According to r²SCAN, Au5Ca (F-43m, #216) has a volume per atom of 20 Å³ per atom.
At the r²SCAN level, Ti3Mo4C7 (R-3m) (spin-orbit: if heavy) shows a minimum over directions of the phonon-limited resistivity ρ at room temperature (r2SCAN, with SOC correction if any) of 28.34 micro-ohm cm, a maximum-to-minimum directional resistivity ratio from r2SCAN with any spin-orbit coupling correction of 2.19, a phonon-limited resistivity at 77 K from the Ziman formula (r2SCAN, including any spin-orbit correction) of 1.75 micro-ohm cm, a temperature coefficient of resistivity (TCR) due to electron-phonon scattering at room temperature of 0.511 % per K, a Drude relaxation time at room temperature (r2SCAN, with any spin-orbit correction) of 25.9 fs and a plasma frequency (r2SCAN, with any SOC correction) of 2.34 eV.